Simulation summary

[DFT (r2SCAN)] Pt₂InS₃ (platinum indium sulfide) in P-3m1: atomic volume = 19.5 Å³/atom
[hybrid DFT (HSE06)] Br₂OSn in Immm: calculated smallest direct band-gap energy E_g,dir = 2.43 eV
[DFT (r2SCAN)] Li₂ZnCl₄ (lithium tetrachlorozincate) in Pmn2₁: high-frequency dielectric constant ε_∞ (r2SCAN) = 2.62
[DFT (r2SCAN)] Rb₂Sr₂W₃O₁₂ (rubidium strontium tungsten oxide) in R-3: net spin moment = 0.00 μB/atom